Computed values

Task: estimate the r²SCAN+rVV10 result for Ba2Ag2Te3 (C2/m).
Answer: magnetic moment per atom 0.00 μ_B/atom

Task: estimate the r²SCAN result for cubic NNb₃Ti₃ (Fd-3m, No. 227).
Answer: magnetic moment per atom 0.00 μ_B/atom